| Formula | Case | Theory | Remark | Result |
|---|---|---|---|---|
| amorphous Ga-Zn oxide (Ga:Zn = 5:1) | Ga atom (bonded to 5 O at 1.87 to 2.14 Å), defect-free, quenched sample 7 | r²SCAN with semicore states | such values missed their lab check; a learned potential made the glass | ⁷¹Ga C_Q -10.8 MHz |
| amorphous GaZnO_x (Ga/Zn = 1/2) | Ga atom (bonded to 4 O; 3.29 Å from the defect) at interstitial H (charge +1; as a hydroxyl; nearest metals Zn at 2.3 Å, Zn at 2.4 Å, Ga at 2.6 Å, Zn at 2.7 Å and Zn at 3.1 Å) | r2SCAN meta-GGA | such values missed their lab check; a learned potential made the glass; includes a lasting rearrangement of the glass | ⁷¹Ga C_Q 24.9 MHz; quadrupole asymmetry parameter η 0.20 |